- appearance of Cl⁺ from gaseous CoCl2 under electron impact (co-products: CoCl + 2 e⁻): CCSD(T)//ωB97X-D3(BJ) (remark: not checked against measurements; spin-contaminated) thermodynamic threshold energy at 0 K 17.33 eV